Relaxed structures from a DFT study of C on Si's site near the interface of SiO2 on the polar faces of 4H-SiC

They can include metastable forms and reference structures, such as a clean host or a free molecule. Learned potentials proposed many of the starting structures, and made any amorphous part.

A periodic cell (C183H16O126Si239), relaxed in HSE06:
564
Lattice="10.6704 11.089 0 -11.524 11.089 0 -0.8096 0.6209 25.9901" pbc="T T T"
C 4.06 4.634 0.516
C 3.625 15.723 0.511
C -7.932 7.626 0.64
C 3.166 7.624 0.638
C 0.969 5.3 0.734
C -4.946 6.862 0.711
C 6.154 6.864 0.716
C -2.827 9.032 0.712
C 8.272 9.034 0.714
C -3.561 12.137 0.745
C 7.535 12.137 0.745
C -6.588 12.723 0.661
C 4.506 12.723 0.658
C 0.54 16.39 0.735
C 1.887 2.382 0.775
C -1.084 3.052 0.803
C -1.913 6.068 0.812
C 0.181 8.29 0.816
C -5.793 9.817 0.793
C 5.304 9.818 0.792
C -8.78 10.563 0.774
C 2.316 10.561 0.773
C -0.675 11.203 0.781
C 10.423 11.205 0.78
C 1.457 13.47 0.775
C -1.511 14.142 0.805
C -4.493 14.98 0.793
C 6.602 14.98 0.788
C -2.342 17.158 0.818
C -0.246 19.38 0.818
Si 2.751 5.852 1.182
Si -7.896 13.987 1.245
Si 3.198 13.987 1.244
Si 2.321 16.942 1.182
Si -6.224 8.087 1.342
Si 4.873 8.087 1.343
Si -4.065 10.327 1.283
Si 7.032 10.328 1.284
Si -5.789 16.219 1.306
Si 5.304 16.218 1.3
Si 0.606 3.58 1.398
Si -2.362 4.321 1.398
Si -0.227 6.585 1.446
Si -3.247 7.321 1.355
Si 1.893 8.819 1.355
Si -1.118 9.5 1.388
Si -7.063 11.044 1.374
Si 4.033 11.044 1.372
Si -10.066 11.752 1.395
Si 1.03 11.751 1.395
Si -4.927 13.266 1.365
Si 6.168 13.266 1.362
Si 0.178 14.669 1.399
Si -2.788 15.41 1.404
Si -0.655 17.675 1.448
Si -3.672 18.413 1.36
Si 1.466 19.91 1.356
Si -1.544 20.591 1.388
Si -1.892 12.455 1.512
Si 9.204 12.456 1.511
C 2.75 5.843 3.132
C 2.322 16.932 3.132
C -3.224 7.319 3.238
C -6.221 8.073 3.224
C 4.875 8.073 3.225
C 1.904 8.805 3.241
C -4.064 10.313 3.2
C 7.032 10.313 3.2
C 4.033 11.036 3.25
C -4.931 13.241 3.248
C 6.165 13.24 3.246
C -7.904 13.987 3.171
C 3.192 13.987 3.17
C -5.798 16.201 3.205
C 5.297 16.2 3.2
C -3.65 18.409 3.242
C 1.477 19.895 3.242
C 0.618 3.609 3.273
C -2.364 4.358 3.269
C -0.223 6.572 3.297
C -1.1 9.521 3.268
C -7.063 11.037 3.251
C -10.057 11.757 3.271
C 1.04 11.757 3.272
C -1.923 12.477 3.344
C 9.174 12.477 3.343
C 0.191 14.698 3.275
C -2.79 15.447 3.274
C -0.65 17.661 3.3
C -1.526 20.611 3.268
Si 2.341 4.126 3.828
Si 4.446 6.342 3.83
Si -4.507 8.572 3.84
Si 6.589 8.572 3.842
Si 4.88 14.476 3.848
Si 1.913 15.215 3.828
Si 4.019 17.43 3.828
Si 0.209 1.896 3.929
Si -0.654 4.844 3.897
Si -3.663 5.595 3.857
Si 1.496 7.072 3.857
Si -1.518 7.804 3.893
Si -7.492 9.308 3.872
Si 3.605 9.307 3.872
Si 0.617 10.025 3.887
Si -2.373 10.751 3.907
Si 8.723 10.751 3.906
Si -5.354 11.518 3.869
Si 5.742 11.518 3.868
Si -8.34 12.268 3.864
Si 2.757 12.268 3.864
Si -0.218 12.984 3.93
Si -3.227 13.723 3.899
Si 7.869 13.723 3.896
Si -6.216 14.477 3.851
Si -1.081 15.933 3.9
Si -4.088 16.685 3.861
Si 1.069 18.161 3.857
Si -1.945 18.894 3.895
Si 0.19 21.115 3.887
C 2.343 4.125 5.737
C -3.658 5.596 5.747
C 4.452 6.343 5.733
C -4.509 8.567 5.738
C 6.588 8.565 5.74
C -6.212 14.47 5.749
C 4.884 14.47 5.747
C 1.916 15.214 5.737
C 4.025 17.433 5.73
C 0.199 1.897 5.8
C -0.656 4.849 5.773
C 1.493 7.073 5.75
C -1.514 7.807 5.773
C -7.491 9.305 5.764
C 3.606 9.304 5.765
C 0.62 10.028 5.78
C -2.375 10.754 5.785
C 8.721 10.754 5.785
C -5.355 11.506 5.759
C 5.741 11.505 5.759
C -8.341 12.262 5.764
C 2.756 12.261 5.765
C -0.227 12.985 5.802
C -3.229 13.721 5.777
C 7.868 13.721 5.774
C -1.083 15.938 5.776
C -4.084 16.685 5.751
C 1.066 18.162 5.751
C -1.941 18.896 5.775
C 0.193 21.118 5.779
Si 0.639 3.629 6.382
Si -2.372 4.361 6.373
Si 2.762 5.844 6.386
Si -0.217 6.578 6.372
Si -3.235 7.328 6.363
Si -6.214 8.067 6.372
Si 4.883 8.066 6.374
Si 1.907 8.797 6.393
Si -1.088 9.531 6.402
Si -4.083 10.278 6.4
Si 7.012 10.277 6.4
Si -7.061 11.027 6.393
Si 4.036 11.025 6.395
Si -10.043 11.757 6.406
Si 1.054 11.756 6.407
Si -1.947 12.483 6.391
Si 9.15 12.484 6.387
Si -4.94 13.226 6.382
Si 6.157 13.226 6.379
Si -7.912 13.982 6.39
Si 3.185 13.981 6.389
Si 0.213 14.717 6.384
Si -2.798 15.45 6.377
Si -5.796 16.2 6.365
Si 5.301 16.2 6.361
Si 2.335 16.932 6.384
Si -0.644 17.667 6.374
Si -3.661 18.417 6.366
Si 1.48 19.887 6.391
Si -1.515 20.62 6.402
C -2.367 4.358 8.249
C -0.212 6.583 8.246
C -3.236 7.334 8.236
C -5.798 16.202 8.247
C 5.298 16.202 8.242
C -0.639 17.671 8.248
C -3.663 18.422 8.24
C 0.645 3.629 8.258
C 2.759 5.842 8.282
C -6.211 8.065 8.265
C 4.886 8.063 8.268
C -9.19 8.797 8.279
C 1.908 8.796 8.282
C -1.086 9.535 8.284
C -4.083 10.282 8.291
C 7.012 10.279 8.291
C -7.063 11.022 8.288
C 4.035 11.019 8.291
C -10.045 11.76 8.292
C 1.052 11.759 8.295
C -1.949 12.48 8.262
C 9.148 12.48 8.257
C -4.944 13.216 8.263
C 6.153 13.215 8.26
C -7.91 13.975 8.287
C 3.186 13.974 8.286
C 0.218 14.717 8.26
C -2.794 15.447 8.254
C 2.332 16.931 8.28
C -1.514 20.624 8.284
Si -1.058 3.106 8.846
Si -1.935 6.116 8.823
Si -4.533 14.946 8.839
Si 6.564 14.947 8.833
Si -2.362 17.204 8.827
Si 1.053 5.346 8.91
Si -4.933 6.832 8.887
Si -7.908 7.566 8.915
Si 3.19 7.566 8.92
Si 0.199 8.301 8.902
Si -2.801 9.047 8.903
Si -5.789 9.784 8.922
Si 5.307 9.78 8.929
Si -8.765 10.523 8.915
Si 2.332 10.522 8.918
Si -11.762 11.267 8.907
Si -0.665 11.266 8.91
Si -3.652 12.01 8.923
Si 7.446 12.006 8.916
Si -6.641 12.742 8.943
Si 4.456 12.74 8.941
Si -9.614 13.49 8.924
Si 1.483 13.49 8.925
Si -1.484 14.194 8.851
Si -7.49 15.697 8.919
Si 3.607 15.697 8.916
Si 0.626 16.435 8.911
Si -5.36 17.921 8.892
Si -0.228 19.39 8.901
Si -3.228 20.134 8.906
C -1.046 3.092 10.703
C -1.934 6.121 10.669
C -1.471 14.181 10.71
C -4.541 14.936 10.689
C 6.555 14.936 10.681
C -2.361 17.209 10.673
C 1.052 5.341 10.817
C -4.931 6.83 10.781
C -7.904 7.567 10.818
C 3.195 7.566 10.825
C 0.195 8.294 10.791
C -2.801 9.045 10.794
C -5.788 9.784 10.824
C 5.307 9.774 10.837
C -8.77 10.524 10.8
C 2.328 10.522 10.805
C -11.766 11.274 10.795
C -0.67 11.274 10.8
C -3.65 12.017 10.836
C 7.449 12.009 10.824
C -9.616 13.499 10.826
C 1.481 13.497 10.828
C -7.484 15.698 10.823
C 3.612 15.696 10.82
C 0.626 16.43 10.818
C -5.357 17.918 10.789
C -0.232 19.383 10.788
C -3.229 20.132 10.799
C -6.644 12.74 10.871
C 4.453 12.737 10.867
Si -2.366 4.354 11.086
Si -2.791 15.442 11.094
Si -1.512 1.425 11.448
Si 0.601 3.62 11.45
Si -5.326 5.092 11.384
Si -0.257 6.56 11.395
Si -3.215 7.299 11.383
Si -9.2 8.799 11.415
Si 1.898 8.797 11.42
Si -1.084 9.542 11.394
Si -4.077 10.28 11.437
Si 7.018 10.277 11.443
Si -10.053 11.764 11.402
Si 1.044 11.763 11.407
Si 6.178 13.253 11.448
Si -5.752 16.181 11.389
Si 2.338 16.932 11.45
Si -0.684 17.649 11.395
Si -3.641 18.386 11.392
Si -1.51 20.631 11.391
Si 2.765 5.842 11.452
Si 4.901 8.047 11.482
Si -6.196 8.06 11.461
Si -7.077 10.998 11.477
Si 4.022 10.996 11.481
Si -1.938 12.516 11.458
Si -4.925 13.26 11.467
Si -7.923 13.991 11.498
Si 3.174 13.989 11.498
Si 0.177 14.709 11.456
C -2.36 4.337 12.808
C -2.786 15.424 12.816
C -5.28 5.08 13.263
C -0.284 6.529 13.294
C -3.196 7.267 13.276
C -9.218 8.795 13.289
C 1.881 8.792 13.294
C -1.08 9.555 13.261
C -4.077 10.279 13.321
C 7.017 10.276 13.331
C -10.049 11.766 13.257
C 1.049 11.764 13.263
C -5.698 16.17 13.263
C -0.71 17.618 13.292
C -3.621 18.355 13.287
C -1.507 20.646 13.257
C -1.517 1.452 13.419
C 0.557 3.622 13.397
C 2.784 5.852 13.352
C 4.92 8.027 13.447
C -6.178 8.054 13.4
C -7.08 10.981 13.396
C 4.021 10.976 13.4
C -1.943 12.54 13.433
C -4.917 13.28 13.421
C 6.193 13.267 13.377
C 0.137 14.712 13.405
C 2.359 16.946 13.352
C -7.946 14.013 13.457
C 3.155 14.008 13.458
Si -0.906 4.79 13.837
Si -3.46 5.435 13.784
Si -1.501 7.811 13.841
Si -1.329 15.879 13.841
Si -3.881 16.522 13.801
Si -1.924 18.903 13.841
Si -2.743 2.881 13.866
Si -6.542 6.297 13.915
Si 4.556 6.25 13.948
Si 1.422 7.067 13.893
Si -10.479 10.046 13.877
Si 0.618 10.042 13.881
Si -2.369 10.772 13.927
Si 8.73 10.776 13.918
Si -3.167 13.973 13.883
Si 0.995 18.159 13.888
Si 0.22 1.871 13.983
Si 2.237 4.191 14.019
Si -4.433 8.524 13.953
Si 6.67 8.521 13.973
Si -7.541 9.216 14.029
Si 3.559 9.213 14.035
Si -5.357 11.513 13.961
Si 5.741 11.521 13.966
Si -8.366 12.238 13.954
Si 2.734 12.233 13.958
Si -0.202 12.96 13.992
Si -6.196 14.536 13.982
Si 4.92 14.503 13.955
Si 1.819 15.285 14.034
C -2.378 4.404 15.124
C -2.796 15.498 15.131
H 1.264 7.139 15.341
H 0.836 18.232 15.334
O -6.304 6.161 15.544
O -1.558 7.938 15.47
O -10.426 10.215 15.52
O 0.669 10.209 15.524
O 8.747 10.526 15.548
O -1.971 19.041 15.469
O 0.42 1.656 15.643
O 1.977 4.491 15.628
O 4.762 5.984 15.589
O -4.105 8.552 15.582
O 7.01 8.571 15.599
O -7.765 8.945 15.648
O -2.365 10.504 15.556
O -5.459 11.476 15.573
O 5.625 11.555 15.581
O -8.578 12.123 15.581
O 2.526 12.113 15.588
O 5.078 14.717 15.585
O -6.085 14.847 15.619
O 1.56 15.579 15.647
O 3.333 8.967 15.653
O 0.004 12.741 15.652
Si -2.613 8.994 16.12
Si -3.014 20.107 16.119
H -2.395 4.443 16.209
Si -10 11.635 16.208
Si 1.105 11.625 16.215
H -2.817 15.541 16.213
C -6.422 15.96 16.366
Si 4.751 16.001 16.512
Si 2.514 5.148 17.009
O 2.53 6.754 17.049
H -0.718 1.744 17.081
Si -8.022 8.253 17.106
Si 3.107 8.266 17.108
Si -5.307 11.775 17.134
Si 5.779 11.874 17.143
H -1.141 12.819 17.064
Si 1.966 16.236 17.079
O 2.011 17.85 17.073
O -7.504 15.625 17.173
O -5.412 16.285 17.241
O -4.109 12.834 17.317
O 7.001 12.909 17.32
O 3.441 15.666 17.394
O -4.835 5.268 17.649
O -2.352 8.931 17.687
O -6.68 12.414 17.719
O 4.439 12.573 17.747
O -2.729 20.07 17.682
O -6.571 8.179 17.8
O 4.56 8.242 17.788
O -9.882 11.499 17.808
O 1.232 11.476 17.815
O -1.103 1.527 17.939
O -4.987 10.357 17.854
O 6.085 10.453 17.865
O -1.535 12.592 17.915
O -9.016 9.106 18.056
O 2.077 9.073 18.061
O 1.707 4.612 18.296
Si -2.933 13.231 18.35
O 1.065 15.705 18.309
Si 8.17 13.254 18.378
O -2.802 14.857 18.41
O -2.363 3.783 18.504
Si -5.514 9.044 18.643
Si 5.611 9.109 18.635
O -2.536 17.582 18.631
O -2.144 6.473 18.712
Si -2.709 7.976 18.933
Si -9.609 10.334 18.928
Si 1.483 10.302 18.933
Si -5.764 16.086 18.874
Si -3.099 19.084 18.902
O -4.32 8.038 19.049
O -4.708 19.197 19.009
Si -6.958 13.252 19.078
Si 4.082 13.325 19.143
Si -5.233 5.046 19.245
O -6.017 14.529 19.195
O -8.502 13.673 19.272
O 2.514 13.703 19.273
H -6.829 16.965 19.346
O 5.001 14.597 19.426
Si -2.897 16.168 19.356
Si -2.405 5.069 19.486
Si 1.956 3.727 19.636
Si 1.416 14.823 19.635
H -6.264 5.967 19.713
O 0.075 10.011 19.655
O -0.336 21.124 19.671
O -3.348 12.577 19.771
O 7.73 12.568 19.776
O -4.441 16.389 19.762
O -6.218 9.559 19.988
O 4.905 9.587 19.993
O 0.557 3.072 20.119
O -3.884 5.213 20.124
O -8.56 10.686 20.133
O 0.025 14.17 20.143
O 2.523 10.633 20.151
O -2.428 19.647 20.244
O -2.052 8.592 20.258
O -6.517 12.261 20.268
O 4.496 12.275 20.288
O -1.929 15.923 20.627
O -1.322 4.849 20.656
Si -7.016 10.78 20.655
Si 4.067 10.775 20.668
Si -1.006 9.685 20.81
Si -1.425 20.773 20.809
O 2.487 4.655 20.882
O 1.974 15.751 20.869
Si -0.484 3.601 21.257
O -1.852 10.977 21.291
O 9.217 10.953 21.282
Si -2.853 12.255 21.267
Si 8.253 12.255 21.265
Si -1.025 14.729 21.257
O -1.494 2.433 21.698
O -1.991 13.544 21.743
O 1.069 6.688 21.759
O 0.626 17.814 21.76
O -0.24 9.002 22.065
O -0.671 20.121 22.086
Si 1.683 5.24 22.169
O -6.579 10.695 22.212
O 4.532 10.697 22.218
O -4.174 12.02 22.196
O 6.936 12.052 22.21
Si 1.194 16.348 22.163
O -0.09 15.364 22.439
O 0.447 4.201 22.46
Si 0.205 7.625 22.757
Si -0.234 18.739 22.772
Si -5.47 11.532 23.061
Si 5.636 11.545 23.065
O -1.112 6.779 23.218
O -1.55 17.89 23.229
O 2.543 5.494 23.515
O 2.073 16.561 23.508
O -6.295 12.66 23.843
O 4.804 12.668 23.845
O 1.153 7.916 24.043
O -2.263 4.462 24.128
O -2.695 15.555 24.131
O 0.718 19.013 24.056
O -7.394 14.791 24.248
O 3.685 14.791 24.241
O -1.347 2.033 24.333
O -6.047 6.001 24.317
O -7.167 8.197 24.287
O -4.427 8.247 24.305
O 3.935 8.188 24.289
O -4.932 10.652 24.292
O 6.176 10.663 24.294
O -1.766 13.126 24.344
O -6.445 17.088 24.331
O -4.851 19.344 24.306
O -8.721 10.123 24.353
O 2.376 10.116 24.352
O -2.388 10.381 24.36
O -11.097 11.262 24.354
O -0.002 11.254 24.355
O -8.892 12.677 24.386
O 2.204 12.669 24.383
O -2.808 21.467 24.361
Si -1.501 5.876 24.491
Si -1.933 16.97 24.494
Si -7.838 16.264 24.621
Si 3.231 16.263 24.609
Si -5.789 7.517 24.835
Si 5.317 7.52 24.84
Si -8.661 8.571 24.783
Si 2.438 8.563 24.778
Si -3.786 9.676 24.848
Si 7.315 9.681 24.85
Si -7.437 13.294 24.765
Si 3.655 13.295 24.763
Si -9.598 11.331 24.923
Si 1.498 11.324 24.922
Si -1.467 11.633 24.909
Si 9.632 11.634 24.908
Si -2.3 3.123 25.07
Si -2.727 14.215 25.073
O -0.096 5.665 25.314
O -0.527 16.756 25.315
O -2.536 6.767 25.371
O -4.076 13.235 25.361
O 7.021 13.235 25.361
O -2.969 17.857 25.377
H 0.995 3.011 25.671
H -0.648 8.867 25.712
H 4.465 10.45 25.69
H -6.632 10.45 25.691
H 0.564 14.098 25.671
H -5.272 15.588 25.689
H 5.821 15.586 25.684
H -1.075 19.956 25.714
